Within DFT (r2SCAN), GaInS4Zn (space group I-4, No. 82) (absolute temperature 600 K) is found to have a median heat-carrier MFP of 66 nm, a median group velocity v_g of the heat carriers of 2.5 km/s and a median lifetime of the phonons responsible for heat conduction of 25 ps.

K2NiAs2 (space group Cmcm) (at 300 K) was studied in r²SCAN+rVV10, where its median heat-carrier MFP equals 15 nm, its median group velocity v_g of the heat carriers equals 1.9 km/s and its median lifetime of the phonons responsible for heat conduction equals 7.3 ps.

Within DFT (r2SCAN), molybdenum trioxide (space group Pna2_1, No. 33) (absolute temperature 600 K) is found to have a median heat-carrier MFP of 2.0 nm, a median group velocity v_g of the heat carriers of 2.9 km/s and a median lifetime of the phonons responsible for heat conduction of 0.69 ps.

aluminum niobate (space group Pbcn, No. 60) (absolute temperature 600 K) was studied in DFT (r2SCAN), where its median heat-carrier MFP equals 3.7 nm, its median group velocity v_g of the heat carriers equals 3.6 km/s and its median lifetime of the phonons responsible for heat conduction equals 1.0 ps.